Simulation summary

1. copper (Fm-3m), complex of two ruthenium atoms replacing two copper atoms, separated by 3.64 Å, their lattice sites by 3.57 Å, 4 host atoms adjacent to both, 108-site supercell: RPBE on rescaled r²SCAN geometries (remark: the same calculation in r2SCAN missed its lab check on indium's pairs in Cu and Ag; the interaction reaches far, so further shells and periodic images may matter; may not be converged with the k-mesh) binding energy (positive for attraction) -0.020 eV